Calculated properties

compound & system & method & remark & stable charge across the gap of monolayer MoS2 [e] \\
\hline
O dangling bond (backed by two Hf) with Cl in place of the O near the interface of amorphous HfO2 on monolayer MoS2 & z = 1.2 Å into amorphous HfO$_{2}$, with z = 0 at interface 1 & HSE06+D3(BJ) & one site in one model; shallow levels aren't counted & 0.00 \\
substitutional Cl at a non-bridging O site bonded to one Al, near the interface of amorphous Al$_{2}$O$_{3}$ on single-layer MoS$_{2}$ & z = 0.3 Å into amorphous Al$_{2}$O$_{3}$, with z = 0 at interface 2 & HSE06+D3(BJ) & one site in one model; shallow levels aren't counted; includes a wider rearrangement of the stack & 0.00 \\